ωB97X-D3(BJ) predicts that gaseous FeH2⁺ (quartet, rearranged, cation of: iron dihydride) has a zero-point energy of 0.368 eV.
DFT-r2SCAN gives an O atom (neighbours Ga at 1.86 Å (which has 3 O), Zn at 1.95 Å (4 O), Zn at 2.09 Å (5 O), In at 2.27 Å (6 O); 3.51 Å from the defect) at an O vacancy holding one H (charge 0; as H on metal; the missing O was bonded to 1 In, 1 Ga and 1 Zn; nearest metals Ga at 2.0 Å, In at 2.0 Å, Zn at 2.1 Å, Zn at 2.8 Å and Ga at 3.0 Å) in InGaZnO4 (amorphous, quench rate = 3 K/ps) (remark: a learned potential made the glass; it may ionize in a larger cell; this form is never the stable one in HSE06) a net s spin on the atom (in its PAW sphere) of 0.005 electrons and a net p spin on the atom (in its PAW sphere) of 0.035 electrons.